{"compound": "tetragonal (P42/nmc) ZrO2 with Mn on 6.25% of the cation sites and compensating vacancies on 3.12% of the O sites", "system": "stress-free, one quasi-random Zr30Mn2O62 cell", "method": "HSE06", "remark": "not checked against measurements", "pseudocubic lattice parameter, shortest axis [Å]": 5.082, "median of the three pseudocubic lattice parameters [Å]": 5.083, "pseudocubic long-axis length [Å]": 5.172}
{"compound": "oxygen-deficient tetragonal Hf0.75Zr0.25O2 (P42/nmc), 3.12% of O sites vacant with no charge compensation", "system": "fully relaxed, single Hf24Zr8O62 SQS", "method": "GGA-PBEsol", "remark": "not checked against measurements", "⟨ε∞⟩": 5.75}
{"compound": "NZr", "space_group": "Fm-3m, cubic", "system": "free-standing (110) slab, 0.65 nm thick,, 4 monolayers", "method": "r²SCAN", "remark": "magnetic here, unlike the bulk, perhaps spuriously; functionals differ widely on its moments", "max. site magnetic moment [μB]": 0.31, "algebraically smallest magnetic moment on any atom (largest moment defined as positive) [μB]": -0.01, "sum of local magnetic moments per 8-atom cell [μB]": 0.62}
{"compound": "gas-phase ligand exchange WH2Cp2 + Al(CH3)3 → WH2(CH3)Cp + Al(CH3)2Cp", "method": "ωB97M-V//ωB97X-D3(BJ)", "remark": "not checked against measurements", "enthalpy change of the reaction at 298 K [kJ mol⁻¹]": 221.6, "free enthalpy of reaction ΔrG at 100 °C and 1 bar [kJ mol⁻¹]": 205.5, "free enthalpy of reaction ΔrG at 200 °C and 1 bar [kJ mol⁻¹]": 200.7, "free enthalpy of reaction ΔrG at 300 °C and 1 bar [kJ mol⁻¹]": 195.9, "free enthalpy of reaction ΔrG at 400 °C and 1 bar [kJ mol⁻¹]": 190.9}
{"compound": "Si3N4/Al0.25Ga0.75N system (polar Al0.25Ga0.75N orientations)", "system": "N atom (bonded to 1 Al at 1.89 Å and 3 Ga at 1.95 to 1.96 Å; 5.9 Å into the Al0.25Ga0.75N from the interface at the N face (000-1) of Al0.25Ga0.75N) in a stack", "method": "HSE06 ΔSCF", "remark": "atoms' shifts narrowly missed their lab check; one small model of the interface", "core-level shift (CLS) of N 1s from its mean binding energy at interior sites of the Al0.25Ga0.75N [eV]": -0.01}
{"compound": "the aqueous cleavage of the Si-Cl bond of SiH(SiH3)2-Cl (a cluster model of silicon after a halogen's etch) by F⁻", "system": "3 further explicit waters, etchant at 1 mol/L, associative path", "method": "r2SCAN-D4/SMD//B3LYP-D4", "remark": "this method missed its lab check; rough, as its top isn't a saddle", "ΔG‡ at 25 °C (maximum rise in G from the reactants or any prior minimum) [kJ mol⁻¹]": 32.4, "lg(k/s⁻¹) per bond from Eyring theory at 25 °C and c(etchant) = 1 mol/L": 7.1}
{"compound": "gas-phase reaction [TaH5]2 → 2 TaH5", "method": "r2SCAN-D4//PBE0-D3(BJ)", "remark": "not checked against measurements", "reaction enthalpy for dissociation at 298 K [kJ mol⁻¹]": 298.1}
{"compound": "OH-terminated α-cristobalite SiO2(101) with 4.9 single Si-OH groups per nm²", "system": "band of the bend of OH bonded to Si (mixed with the Si-O stretch of OH bonded to Si; 2 modes per cell) at the reacting site before the step O-HfCl3* + NH3 → O-HfCl2(NH2)* + HCl (earlier: HfCl4 binds at O-H and loses Cl as HCl), 1.6 nm² supercell", "method": "r2SCAN+rVV10", "participation of the named motion in the band [%]": 75}
{"compound": "gaseous SiF3(OSiMe3)", "system": "name: trifluoro(trimethylsiloxy)silane", "method": "ωB97M-V without VV10//ωB97X-D3(BJ)", "molecular dipole moment [D]": 2.95}
{"compound": "α-Al2O3", "space_group": "R-3c, rhombohedral", "system": "argon in an interstitial position", "method": "r2SCAN with HSE06 band edges", "remark": "the carriers may be the host's own; a lower state may be missing; the guest may have taken a host atom's site", "E_ZPL (electron capture, initial charge +2) [eV]": 5.48, "relaxation energy E_rel (electron capture, initial charge +2) [eV]": 5.68}
{"compound": "the gas-phase dissociative electron attachment e⁻ + InH3(NH3) → InH2(NH3)⁻ (as loosely held pieces) + H", "method": "r2SCAN-D4//ωB97X-D3(BJ)", "remark": "not checked against measurements", "thermochemical threshold Eth(0 K) [eV]": 2.10}
{"compound": "glassy InGaZnO4", "system": "O atom (neighbours Zn at 1.99 Å (which has 5 O), In at 2.03 Å (5 O), In at 2.05 Å (5 O); 1.57 Å from the defect) at an O vacancy (charge +1; the missing O was bonded to 3 In and 1 Ga; nearest metals In at 2.0 Å, In at 2.1 Å, In at 2.4 Å, Ga at 2.4 Å and Ga at 2.9 Å)", "method": "r²SCAN", "remark": "a learned potential made the glass; this form is never the stable one in HSE06", "s contribution to the local spin moment in the PAW sphere [electrons]": 0.007, "p contribution to the atom's net spin in its projector augmented-wave (PAW) sphere [electrons]": 0.058}
{"compound": "clean NiAl(110) surface", "system": "surface Al atom (bonded to 6 Ni and 3 Al, and to Cl and W of the adsorbate; 0.1 Å above the adsorbate-free surface's top heavy atom) beside reacted WCl6 (split into Cl4W (on Al and Ni) and 2 × Cl (on Al and Ni)), adsorption density 1.08 nm⁻²", "method": "r2SCAN ΔSCF on r2SCAN+rVV10 geometries", "remark": "its lab check passed, but had no case like this; other products may be lower", "Al 2p3/2 core-level shift with respect to the substrate line [eV]": 0.49, "ΔBE_initial(Al 2p3/2) vs. substrate peak [eV]": 0.63, "Al 2p3/2 XPS shift due to final-state effects, measured from the substrate's own peak [eV]": -0.14}
{"compound": "silicon (100) surface in the 2×1 reconstruction with one hydrogen atom at each end of every dimer", "system": "etch step H2O2(g) → OH (on the site's neighbour Si) + OH (on the site's own Si), with the surface's Si-Si parted (the first reaction of H2O2 near the Si-O back bond of (*O)2(*SiH)SiH; O inserted in two of its back bonds), 1.18 nm² supercell", "method": "transition-state theory on rev-vdW-DF2//r2SCAN+rVV10", "remark": "r2SCAN+rVV10 missed its lab check on barriers; another bond may react more easily", "log10(r/s⁻¹) for barrier crossing per vacant site from the gas at 1 Torr and 25 °C": 1.5, "log10(r/s⁻¹) for barrier crossing per vacant site from the gas at 1 Torr and 250 °C": 1.8, "log10(r/s⁻¹) for barrier crossing per vacant site from the gas at 1 Torr and 600 °C": 2.2, "log10 k (k in s⁻¹, reaction from the adsorbed state, 25 °C)": 7.8, "log10 k (k in s⁻¹, reaction from the adsorbed state, 250 °C)": 9.8, "log10 k (k in s⁻¹, reaction from the adsorbed state, 600 °C)": 10.9}
{"compound": "β-Si3N4", "space_group": "P63/m", "system": "P on N's site next to a vacancy of N, in the lowest form on its migration path", "method": "GGA-PBEsol", "remark": "a rival form or path lies close; not checked against measurements", "P_min (q = +1, EF at VBM), lowest principal value of the elastic dipole tensor Pij (P > 0 for expansion) [eV]": -2.5, "middle eigenvalue of the elastic dipole tensor, charge state +1, EF at the valence band maximum (positive for lattice expansion) [eV]": 14.0, "largest principal elastic dipole component, q = +1, Fermi level referenced to and set at the VBM (positive sign for lattice dilation) [eV]": 23.9}
{"compound": "gas-phase DEA reaction CoF2Cl + e⁻ → CoFCl⁻ + F", "method": "r2SCAN-D4//ωB97X-D3(BJ)", "remark": "not checked against measurements", "thermochemical threshold Eth(0 K) [eV]": 1.29}